Simulation summary

Calculations on BeGePAs [R3m, no. 160] with LDA yield a mean density of states in a window of roughly ±0.4 eV centred on E_F of 0.084 states/eV per atom.
With GGA-PBEsol, we obtain for a sheet of Ge4SeS3 a conduction band minimum below the vacuum level of 3.46 eV.
With SevenNet-l3i5 (machine-learned potential), we obtain for a (001) slab of RuCo2 [C2/m, no. 12] (film thickness 11.4 Å) a specific surface energy of 3.26 J/m^2.
With GGA-PBE, we obtain for a neutral Cs vacancy in Cs2MnNiI6 [P-3m1, no. 164] (30-atom host supercell) an average nearest-neighbor outward relaxation at the defect site of 0.047 angstrom and a displacement d_max of the most displaced host atom of 0.109 angstrom.